Crystal; System; Theory; Remark; Pairing energy for (V_Hf-Hᵢ)• from V_Hf× + Hᵢ• (energy released on pairing) [eV]
baddeleyite-type HfO₂; nearest-neighbor V_Hf–Hᵢ pair; r2SCAN meta-GGA; "the host may rearrange around v_Hf–H_i(+1); the host may rearrange around v_Hf(0)"; 0.83